A two-dimensional (2D) nanosheet of BN (boron nitride) (+2.4% uniaxial strain along the shortest lattice vector, other dimensions fixed) was studied in HSEsol, where its electron affinity χ equals 0.93 eV.
Within DFT-LDA, Pb3Se2Te (space group C2/m) is found to have a shortest center-to-vertex distance in the Te coordination polyhedron of 3.135 Å and a d_max from Te to its first coordination shell of 3.162 Å.